Cs<sub>4</sub>CaCd<sub>3</sub>F<sub>12</sub> (No. 229); r2SCAN; energy above the hull (EAH) 0.0 meV per atom; cohesive energy (E<sub>coh</sub>) 3.91 eV/atom; calculated density 5.23 g cm⁻³
PdPtGe<sub>2</sub> (No. 26); r2SCAN; average Bader charge of Pd -0.33 e; average Bader charge of Pt -0.67 e; average Bader charge of Ge 0.50 e
Ba<sub>3</sub>Ag<sub>3</sub>Sn (No. 12); r2SCAN; average QTAIM atomic volume of Ba 33.0 Å³; average QTAIM atomic volume of Ag 36.4 Å³; average QTAIM atomic volume of Sn 39.9 Å³
TlAg<sub>2</sub>TcCl<sub>8</sub> (No. 2); r2SCAN+rVV10; 6s orbital population per Tl atom (occupied states) 1.6; normalized first moment of the occupied Tl 6s projected density of states about the VBM -4.72 eV; 6p orbital population per Tl atom (occupied states) 1.1; 4d orbital population per Ag atom (occupied states) 9.9; normalized first moment of the occupied Ag 4d projected density of states about the VBM -2.31 eV; 4d orbital population per Tc atom (occupied states) 5.2
Y<sub>5</sub>SnTe<sub>5</sub> (No. 12); r2SCAN+rVV10 (remark: metallic, and in good metals electrons carry most of the heat); B/G ratio 1.56; longitudinal wave speed c<sub>L</sub> 4.09 km s⁻¹; transverse sound velocity 2.41 km s⁻¹; average sound speed v<sub>avg</sub> 2.67 km s⁻¹; θ<sub>D</sub> 251 K; κ<sub>ph</sub>,min 0.50 W/mK
MgSnO3 (R3c); GW (G₀W₀@r2SCAN); calculated smallest direct gap 4.99 eV; quasi-particle pole strength at the valence band top 0.78; quasiparticle weight at the conduction band minimum 0.83; calculated electronic band gap E<sub>g</sub> with SOC included 4.87 eV; calculated minimum vertical band gap in the presence of SOC 4.99 eV; vs lab value: MgSnO3 (phase not stated): optical gap 3.38 eV (film, direct allowed, spray-deposited from 1:1 Mg:Sn solution, annealed at 500 C, Tauc plot)
Ca<sub>3</sub>Rh<sub>2</sub>Sb<sub>3</sub> (No. 63); r2SCAN; closest Rh–Sb contact distance 2.61 angstrom; closest Ca–Rh contact distance 3.18 angstrom; closest Ca–Sb contact distance 3.18 angstrom
MnZn2 (P-62m); r2SCAN; net magnetic moment μ 0.00 μB per atom
Zr2Ni2In (P42/mnm); r2SCAN; interband contribution to ε<sub>2</sub> at 0.5 eV 46; interband contribution to ε<sub>2</sub> at 0.75 eV 39; interband contribution to ε<sub>2</sub> at 1 eV 32; interband contribution to ε<sub>2</sub> at 1.25 eV 38; interband contribution to ε<sub>2</sub> at 1.5 eV 24; interband contribution to ε<sub>2</sub> at 2 eV 25
PuTc4As2 (Cmmm); r2SCAN; partial DOS of Pu 6d states at E<sub>F</sub> per eV and Pu atom 0.12; partial DOS of Pu 5f states at E<sub>F</sub> per eV and Pu atom 0.47; partial DOS of Tc 4d states at E<sub>F</sub> per eV and Tc atom 0.27; partial DOS of As 4s states at E<sub>F</sub> per eV and As atom 0.004; partial DOS of As 4p states at E<sub>F</sub> per eV and As atom 0.034
Pd4Te (Fdd2); r2SCAN; elastic stiffness C44 21.5 GPa; elastic stiffness C55 21.3 GPa; elastic stiffness C66 23.7 GPa
Sr<sub>2</sub>MnScO<sub>6</sub> (No. 225); r2SCAN+U; heat of formation -2.89 eV/atom
Tc2H (P-3m1); r2SCAN; free-carrier plasma energy without interband screening 6.46 eV; smallest eigenvalue of the unscreened plasma frequency tensor 6.33 eV; energy of the lowest plasmon mode 8.42 eV; fraction of incident sunlight absorbed by an opaque specimen 38 %; visible light transmission (VLT) through a 10 nm film 10 %; width of the photon-energy range with hyperbolic dispersion 0.00 eV
LaCu<sub>2</sub>Zn<sub>9</sub> (No. 141); r2SCAN; ρλ along the worst axis 31.5 ×10⁻¹⁶ Ω m²
Hf<sub>3</sub>PdPt<sub>2</sub>Zn<sub>2</sub>Al (No. 38); r2SCAN; EFG V<sub>zz</sub> (Pd) 5.17 ×10²¹ V/m²; (V<sub>xx</sub> − V<sub>yy</sub>)/V<sub>zz</sub> at the Pd site 0.71; size of the Pd NMR quadrupolar coupling C<sub>Q</sub> 82.5 MHz; highest zero-field quadrupole resonance frequency of the Pd nuclei 22.9 MHz; EFG V<sub>zz</sub> (Zn) 2.29 ×10²¹ V/m²; (V<sub>xx</sub> − V<sub>yy</sub>)/V<sub>zz</sub> at the Zn site 0.94
La<sub>3</sub>ZnIn (No. 63); r2SCAN; volume 31.0 Å^3/atom
Cs2MnV2O6Br2 (Cmm2); r2SCAN+U; net magnetic moment μ 0.00 μB per atom
LiMnH<sub>3</sub> (No. 59); r2SCAN; L* value 63; a* (CIELAB colour) 0.00; b* 6; C* 6
La<sub>2</sub>RhGa<sub>7</sub> (No. 115); r2SCAN; average QTAIM atomic volume of La 22.7 Å³; average QTAIM atomic volume of Rh 21.9 Å³; average QTAIM atomic volume of Ga 18.5 Å³
CuCrGeS<sub>4</sub> (No. 74); r2SCAN; bulk modulus 95 GPa
MgAl<sub>2</sub>B<sub>28</sub> (No. 8); HSE06; calculated smallest direct gap 1.53 eV; calculated electronic band gap E<sub>g</sub> with SOC included 1.04 eV
Th2Mn2Ge2C (C2/m); r2SCAN; partial DOS of Th 6d states at E<sub>F</sub> per eV and Th atom 0.45; partial DOS of Th 5f states at E<sub>F</sub> per eV and Th atom 0.15; partial DOS of Mn 3d states at E<sub>F</sub> per eV and Mn atom 0.43; partial DOS of Ge 4s states at E<sub>F</sub> per eV and Ge atom 0.012; partial DOS of Ge 4p states at E<sub>F</sub> per eV and Ge atom 0.15; partial DOS of C 2p states at E<sub>F</sub> per eV and C atom 0.094
Rb<sub>2</sub>KErCl<sub>6</sub> (No. 14); r2SCAN+rVV10; valence-band separation E<sub>v1</sub> − E<sub>v2</sub> 0.00 eV
Ba2MgGa3 (Cm); r2SCAN; real part of the dielectric function at 633 nm 5.1; imaginary part of the dielectric function at 633 nm 23